DFT-HSE06 predicts that a (001)-oriented surface of BaN<sub>3</sub>W [C2/m] (12.4 Å thick film) has a computed minimum vertical band gap of 2.274 eV.
DFT-PBEsol gives the (110) surface of Ta5Mo4Ni [P4/mmm] (6.8 Å film) a γ<sub>surf</sub> of 2.92 J m⁻².
DFT-HSE06 gives Cu substituting for Ni in NiF2 [Cmmm] (1 in 8) (remark: doubtful) a computed widest band gap in the vicinity of the Fermi level of 3.901 eV. Experimentally, undoped NiF2 (P42/mnm) has a band gap of 9.0 eV.
AM05 predicts that a Te substitutional on P in MgNiP [P6<sub>3</sub>/mmc] (1 in every 8 substituted) has a density of states within about 0.4 eV of the Fermi energy of 0.452 states/eV per atom.